Calculated properties

formula	symmetry	case	theory	remark	result
the aqueous cleavage of the Si-Si bond of SiH2(OH)-SiH3 (a cluster model of silicon) by HF2⁻ with NH4⁺	-	3 further explicit waters, etchant at 1 mol/L, its parts already together, associative path	PBE0-D3(BJ)/SMD//B3LYP-D4	this method missed its lab check	complexation free energy at 25 °C (reactant complex minus separated reactants) 13.7 kJ mol⁻¹; Gibbs free energy of the first intermediate (adduct) relative to the separated reactants at 25 °C 17.5 kJ mol⁻¹; Gibbs free energy of TS2 (Si–F bond formation) relative to the separated reactants at 25 °C 70.8 kJ mol⁻¹; Gibbs free energy of the second intermediate (adduct) relative to the separated reactants at 25 °C 55.8 kJ mol⁻¹; ΔG(TS3) vs. separated reactants, Si–Si bond breaking, T = 25 °C 78.1 kJ mol⁻¹; ΔG(isolated reactants → IM3) at 25 °C (bond broken and new group on the center in IM3) 53.4 kJ mol⁻¹
a-HfO2-coated a-InGaZn4O7	-	O atom (bonded to 1 O at 1.44 Å, 1 In at 2.13 Å and 1 Hf at 2.34 Å; bonded to the added In; 1.3 Å into the amorphous HfO2 from the interface) at In on Hf's site (charge +1; 0.6 Å into the amorphous HfO2 from the interface) in a stack	r2SCAN ΔSCF on HSE06 geometries	atoms' shifts narrowly missed their lab check; one small model of the interface; includes a wider rearrangement of the stack	O 1s binding energy shift relative to the average inside the defect-free amorphous HfO2 2.40 eV
AlSb	F-43m	Ta on Al's site, neutral, 2 unpaired electrons, 1e20 defects/cm³	r2SCAN + T-matrix and Boltzmann transport	this method missed its lab check; leaves out scattering by the defect's spin or reorientation	average defect scattering rate of 0.5 THz phonons from mass contrast alone 0.12 ns⁻¹; average defect scattering rate of 1 THz phonons from mass contrast alone 4.3 ns⁻¹; average defect scattering rate of 1.5 THz phonons from mass contrast alone 99 ns⁻¹; average defect scattering rate of 2 THz phonons from mass contrast alone 44 ns⁻¹; average defect scattering rate of 3 THz phonons from mass contrast alone 26 ns⁻¹
rhombohedral (R3m) InGaZnO4 in which 6.25% of the Zn is replaced by Tl ([Tl] = 7.7×10²⁰ cm⁻³)	-	non-SOC calculation, crystal with distinct Ga and Zn layers, ordered array of charge-neutral dopants, undoped lattice constants from r2SCAN	r2SCAN meta-GGA	the same calculation in HSE06 missed its lab check; the Fermi level is uncertain	height of the Fermi level above the valence band top 2.485 eV; doping-induced increase in optical bandgap 0.745 eV
a single Os adatom on monolayer 1T-HfS2	-	-	r2SCAN+rVV10	this method missed its lab check on barriers; assumes that the spin changes freely along the path	surface migration energy by the hopping mechanism, easiest direction 0.849 eV
sinoite (disilicon dinitride oxide)	-	germanium-on-silicon substitution, M_tot = 0 μ_B at q = 0, M_tot = 1 μ_B at q = -1	HSE06 hybrid DFT	one charge is never the lowest (negative U); such energies were too low in their lab check	vertical photoionisation energy for electron release from charge state -1 2.87 eV; Eem for hole capture at q = -1 (vertical, if radiative) 3.72 eV
tantalum disilicide	P6222, no. 180	Fe solute, Δμi ≤ 0 and vacancy E_f ≥ 0 as the only bounds on the rich limits, no limits from other compounds	r2SCAN meta-GGA	not checked against measurements	equilibrium activation energy for diffusion by the interstitial mechanism, relative to its most stable site (Ta-rich limit) 4.01 eV; equilibrium activation energy for diffusion by the interstitial mechanism, relative to its most stable site (Si-rich limit) 3.64 eV
180° domain wall on the (110) plane of Pca2_1 HfO2	-	tetragonal pattern maintained, no offset between polar layers	r2SCAN meta-GGA	not checked against measurements	wall-migration energy barrier for a single step of the entire wall, with O moving across the cation plane 665.1 mJ/m²; change in P across the wall, with O moving through the cation plane 138.7 μC/cm2
periclase (magnesium oxide)	-	complex formed by a boron-on-magnesium substitution and a sodium-on-magnesium substitution, charge -1, Cs symmetry, local vibrational mode: the 3rd highest of 3	RPBE at r2SCAN's lattice	its lab check passed, but had no case like this; may lie within the host's longitudinal optical band	harmonic wavenumber 701 cm-1
cubic zinc-blende ZnO with 8.33% of the cations substituted by Li and 8.33% by Y	-	unstressed, disorder represented by a single Zn40Li4Y4O48 quasirandom cell	r2SCAN meta-GGA	not checked against measurements	relative energy with respect to the wurtzite phase 18.1 meV per formula unit
Se-site As in free-standing 1T-HfSe2 single layer	-	-	r2SCAN+rVV10	depends on the cell's size; the carrier is lower when delocalised; such values missed their lab check	(+2/+1) level relative to the valence band maximum -0.45 eV; (+2/+1) level's depth below the conduction band minimum 1.40 eV; absolute (+2/+1) transition level (vacuum level = 0) -6.35 eV
gallium vacancy near the heterointerface of pseudomorphic Al0.25Ga0.75N grown on GaN(0001)	-	6.1 Å inside Al0.25Ga0.75N, measured from interface 2 with the N-polar (000-1) face of GaN, bonded to 4 N	TASK	one site in one model; the same calculation in HSE06 missed its lab check	ε(0/-1) − E_VBM, GaN 0.79 eV; ε(-1/-2) − E_VBM, GaN 1.16 eV; ε(-2/-3) − E_VBM, GaN 1.58 eV
ditungsten nitride	I41/amd, no. 141	Rh_i migration	r2SCAN meta-GGA	-	rhodium Bader net charge in the minimum-energy state -0.97 e; local magnetic moment on Rh in the most stable configuration 0 μ_B; relaxation volume in the lowest-energy state 22.2 Å^3; minimum Rh-W distance in the ground state 2.31 angstrom; minimum Rh-N distance in the ground state 2.72 angstrom
anatase titanium dioxide	I41/amd, no. 141	nickel-on-titanium substitution, M_tot = 0 μ_B at q = 0, M_tot = 1 μ_B at q = -1	DD-r2SCAN	the same atoms are lower as another defect; the host also self-traps holes; such barriers missed their lab check, and real ones can be far lower	ΔEb for hole capture, q = -1 (classical, from potential energy curves along the configuration coordinate) 0.03 eV; Marcus barrier for hole capture in charge state -1 0.02 eV
α-quartz SiO2	P3221	P on Si's site next to interstitial H, net spin 1 μB at charge +1 and 0 μB at charge 0, in a metastable form at charge +1	r2SCAN meta-GGA	one charge is never the lowest (negative U); one vibration describes it poorly; from an extrapolated curve; such values missed their lab check	HR factor, q = +1, starting at the q = 0 geometry 57
gaseous SiH3(NSi2H6)	-	name: trisilylamine (TSA)	binary-encounter-Bethe (BEB) theory on Hartree-Fock orbitals with an ωB97M-V threshold	this method missed its lab check	total electron-impact ionization cross section at the peak 13.8 Å²
intermediate species in Ti–O bond rupture via F⁻ attack on Ti(OH)3-OTi(OH)3 (a molecular model of TiO2) in aqueous medium	-	no further explicit waters, etchant at 1 mol/L, a path on which the metal first binds the new group; at this point: with the bond whole and a new group other than water on the metal	ωB97M-V/SMD//B3LYP-D4	-	WBI(Ti–O_leaving) 0.74; net atomic charge of the titanium centre from intrinsic atomic orbitals 1.46 e; IAO partial charge of the leaving oxygen atom -0.79 e; bond order (Wiberg) of the new Ti–F linkage 0.66
hexagonal SiC (4H, P6₃mc) containing 7.6×10²⁰ Se atoms/cm³ in place of 1.56% of the Si atoms	-	neutral dopant in a periodic supercell, quasi-cubic site with 4 C neighbors, undoped r2SCAN lattice parameters, 3m site symmetry, without SOC	LAK on r2SCAN geometries	not checked against measurements; another form is close in energy, and other methods may prefer it; other states lie between the host-like edges	calculated energy gap change due to doping, between the band edges of host character -0.118 eV
C-H bond scission in adsorbed CH to give C* + H* on Al/Co-terminated CoAl(110)	-	-	harmonic transition-state theory on r2SCAN+rVV10//rev-vdW-DF2	the same calculation in rev-vdW-DF2 missed its lab check on barriers; the slab's lower magnetic state isn't used	log10 kb (s⁻¹ per site, unit coverages) at 300 °C 3.5
GaN(10-10) with all top-layer Ga and N atoms singly terminated by NH2 and H, respectively	-	etch step *Ga + *NH + HF(g) + H2O(g) → *Ga-F + *NH-H + H2O(g) (HF splitting its H-F bond over Ga and NH, with H2O as the proton's relay), 0.99 nm² surface cell	HSE06-D3(BJ)//r2SCAN+rVV10	not checked against measurements	co-adsorption energy of the two reactant molecules (negative if bound) -1.45 eV; E(separated products) − E(separated reactants) 1.81 eV; ΔE on going from isolated reactants to isolated products at the preferred site among those tested 0.91 eV; energy of the adsorbed products relative to the separated reactants 0.96 eV
lithium fluoride	Fm-3m, no. 225	cleavage along the (211) plane, stepped cut, 5.64 × 6.91 Å cell	PBEsol on rescaled r2SCAN geometries	not checked against measurements; the clean faces are a reconstruction, which may need heat to form	relaxed cleavage energy (sum over both faces, most stable structure found in r2SCAN) 1.433 J m-2
amorphous gallium-zinc oxide (1:5 Ga:Zn)	-	Zn atom (bonded to 4 O; 3.97 Å from the defect) at interstitial H (charge +1; as a hydroxyl; nearest metals Zn at 2.4 Å, Ga at 2.5 Å, Zn at 2.6 Å, Zn at 2.6 Å and Zn at 2.8 Å)	LAK on r2SCAN geometries	such values missed their lab check; a learned potential made the glass; includes a lasting rearrangement of the glass	zinc-67 quadrupolar coupling C_Q 28.1 MHz
diamond-cubic germanium	Fd-3m, no. 227	substitutional silver dopant, at the measured lattice, charge -2, spin 1/2, about Cs symmetry, nucleus: Ge with 4 Ge at 2.45 to 2.46 Å, 6.09 Å from the atom with the most spin, mean of 2 alike	PBEsol on HSE06 geometries	probably depends on the cell's size; sensitive to the k-mesh; the isotropic part lacks core polarization	isotropic component of the germanium-73 hyperfine tensor -10.9 MHz; uniaxial part (A∥ − A_iso)/2 of the Ge-73 hyperfine tensor -1.67 MHz
WSi2	I4/mmm	dissolved Be, rich limits set by the pure elements or spontaneous vacancies, ignoring other compounds	PBEsol on r2SCAN geometries	the same calculation in r2SCAN missed its lab check; may not be converged with the cell's size; this route is in doubt	activation energy for Si-vacancy-mediated diffusion at equilibrium under W-rich conditions, referenced to the most stable site 2.68 eV; equilibrium activation energy for diffusion by the Si vacancy mechanism, relative to its most stable site (Si-rich limit) 3.35 eV